First-principles data

At the r2SCAN level, Fe2K3Li4S6 [C2/m] shows a calculated band gap of 1.45 eV.

According to PBE, HfMgN2 [R-3m] has a calculated band gap of 1.20 eV.

At the r²SCAN+rVV10 level, AuBiTe2 [Pnma] shows a calculated band gap of 0.76 eV.

At the DD-r²SCANH with spin-orbit coupling level, O4RhSb [P-421m] shows a calculated band gap of 2.42 eV.

At the HSE06 level, Fe2NNaO2 [P21] shows a calculated band gap of 3.12 eV.

At the PBE level, K3Se3Tb [R3m] (remark: 4f levels left out) shows a calculated band gap of 1.96 eV.

According to HSE06, Au2Hg3S4 [I-42m] has a calculated band gap of 0.96 eV.

According to r2SCAN, MgBeTe2 [Pna21] has a calculated band gap of 2.98 eV.

According to r2SCAN, Ca2Ge2Mn [C2/m] has a calculated band gap of 0.00 eV.

According to an optimally tuned hybrid with spin-orbit coupling, AlAs2CsS5 [C2] has a calculated band gap of 3.87 eV.

At the PBE level, FeGa2Hf3Sc3 [P-62m] shows a calculated band gap of 0.00 eV.

According to HSE06, K2MnO2 [Immm] has a calculated band gap of 3.00 eV.

According to HSE06, Bi3BrSe4 [C2/m] has a calculated band gap of 1.57 eV.

According to HSE06, Ag4BeF4 [F-43m] has a calculated band gap of 2.87 eV.

At the HSE06 level, ScZrBr4F2 [Cmmm] shows a calculated band gap of 1.27 eV.

At the r²SCANh level, AlCdPS [Pmn21] shows a calculated band gap of 2.95 eV.